When ordered AlAs₀.₄Sb₀.₆ (space group R3m, no. 160) is calculated with MACE-MPA-0 (machine-learned potential), the elastic stiffness coefficient c44 is 23.82 GPa, the Poisson's ratio (Hill) is 0.301, the estimated Vickers hardness (empirical correlation) is 4.039 GPa, the longitudinal acoustic velocity (polycrystalline average) is 4.851 km s⁻¹, the polycrystalline shear wave velocity is 2.590 km s⁻¹ and the Θ_D (elastic) is 286.9 K.
We ran PBEsol on RuRhCdSn (space group F-43m) and found that its elastic stiffness coefficient c44 is 97.43 GPa, its Poisson's ratio (Hill) is 0.310, its longitudinal acoustic velocity (polycrystalline average) is 5.102 km s⁻¹, its polycrystalline shear wave velocity is 2.675 km s⁻¹ and its Θ_D (elastic) is 353.7 K.
When ordered Mg₀.₂Cd₀.₈O (space group I4̄, no. 82) is calculated with PET-OMAD-S+D3(BJ) (machine-learned potential), the elastic stiffness coefficient c44 is 30.46 GPa, the Poisson's ratio (Hill) is 0.420, the longitudinal acoustic velocity (polycrystalline average) is 4.710 km s⁻¹, the polycrystalline shear wave velocity is 1.753 km s⁻¹ and the Θ_D (elastic) is 240.7 K.
We ran PET-MAD-S 1.6 (machine-learned potential) on Y₃AgAl₃Ge₂ (space group P6̄2m, no. 189) and found that its elastic stiffness coefficient c44 is 59.37 GPa, its Poisson's ratio (Hill) is 0.265, its longitudinal acoustic velocity (polycrystalline average) is 4.989 km s⁻¹, its polycrystalline shear wave velocity is 2.821 km s⁻¹ and its Θ_D (elastic) is 341.8 K.
We ran PET-OMat-S+D3(BJ) (machine-learned potential) on HfZrN₂O (space group I4mm, no. 107) and found that its elastic stiffness coefficient c44 is 16.24 GPa, its Poisson's ratio (Hill) is 0.396, its longitudinal acoustic velocity (polycrystalline average) is 5.849 km s⁻¹, its polycrystalline shear wave velocity is 2.425 km s⁻¹ and its Θ_D (elastic) is 315.1 K.
When Ca₂RuZn₃ (space group R3̄m, no. 166) is calculated with PET-MAD-S 1.6 (machine-learned potential), the elastic stiffness coefficient c44 is 42.42 GPa, the Poisson's ratio (Hill) is 0.332, the longitudinal acoustic velocity (polycrystalline average) is 4.421 km s⁻¹, the polycrystalline shear wave velocity is 2.219 km s⁻¹ and the Θ_D (elastic) is 280.5 K.
When ordered Ga₀.₈In₀.₂As (space group I4̄m2, no. 119) is calculated with GFN1-xTB (tight binding), the elastic stiffness coefficient c44 is 29.71 GPa, the Poisson's ratio (Hill) is 0.311, the estimated Vickers hardness (empirical correlation) is 3.855 GPa, the longitudinal acoustic velocity (polycrystalline average) is 4.208 km s⁻¹, the polycrystalline shear wave velocity is 2.203 km s⁻¹ and the Θ_D (elastic) is 253.4 K.
When Y₂Zn₆Ga (space group P3̄m1, no. 164) is calculated with PET-MAD-S 1.6 (machine-learned potential), the elastic stiffness coefficient c44 is 40.89 GPa, the Poisson's ratio (Hill) is 0.342, the longitudinal acoustic velocity (polycrystalline average) is 4.007 km s⁻¹, the polycrystalline shear wave velocity is 1.962 km s⁻¹ and the Θ_D (elastic) is 251.6 K.